First-principles data

LiZrIrSn [F-43m]
functional: DFT-HSE06
atomic volume: 16.6 Å^3/atom

SrMg2Ag4 intermetallic [I4/mmm], +3% strain along the [110] axis, no transverse cell relaxation
functional: DFT-r2SCAN
remark: doubtful
electronic density of states near the Fermi level (within about 0.2 eV): 0.330 states/eV per atom

HgCdSeTe [P3m1], ε_[1-100] = +1.2%, uniaxial
functional: SOGGA
E(ε) − E(0): 0.389 meV per atom
σ_uniaxial (tensile > 0): 0.419 GPa

W2MoSe3STe2 [P1], P1 configuration, 38% heteroatomic pairs
functional: rev-vdW-DF2
atomic volume: 21.9 Å^3/atom

RaCaScNbO6 [F-43m]
functional: PET-MAD-S 1.6 (machine-learned potential)
atomic volume: 13.7 Å^3/atom

lead tin titanium oxide (Pb2SnTiO6) [Fm-3m]
functional: SevenNet-l3i5 (machine-learned potential)
atomic volume: 13.3 Å^3/atom

Sn5STe4 [Imm2], at 4 gigapascals
functional: SG4
atomic volume: 27.3 Å^3/atom

Au7Cu intermetallic [I4/mmm]
functional: DFT-r2SCAN
atomic volume: 16.9 Å^3/atom

Co4RhNi intermetallic [P-6m2]
functional: PET-OMat-S (machine-learned potential)
GH: 102.2 GPa
isotropic Young's modulus in the Voigt–Reuss–Hill (VRH) scheme: 255.0 GPa
C11: 318.8 GPa
C12: 106.7 GPa
C13: 79.95 GPa
C33: 348.6 GPa

tin tungsten molybdenum sulfide (SnWMoS6) [P3m1]
functional: r2SCAN+rVV10
formation energy from the elements: -0.58 eV atom⁻¹

bcc Fe [Im-3m], ε_[111] = -2.4%, uniaxial
functional: PET-OMat-S (machine-learned potential)
E(ε) − E(0): 5.306 meV per atom
σ_uniaxial (tensile > 0): -6.507 GPa

magnesium bismuth nitride (MgBi2N) [P63/mmc]
functional: SevenNet-0 (machine-learned potential)
GH: 17.93 GPa
isotropic Young's modulus in the Voigt–Reuss–Hill (VRH) scheme: 48.81 GPa
C11: 83.62 GPa
C12: 49.39 GPa
C13: 39.25 GPa
C33: 103.2 GPa